DFT results

formula & space group & system & functional & remark & γ_surf [J/m²] \\
\hline
C1 Hf1 N1 Zr1 & R3m & (11-20) slab, 9.8 Å film & DFT-PBEsol & doubtful: it includes the strain energy of another functional's geometry & 3.48 \\